DFT results

cubic boron nitride, C-C pair (C_B–C_N), charge 0, C3v symmetry, atom: the other of the defect's two C, with 1 C and 3 N as neighbours | PBEsol at r2SCAN's lattice | Einstein frequency along the stiffest axis (all other atoms fixed): 1007 cm-1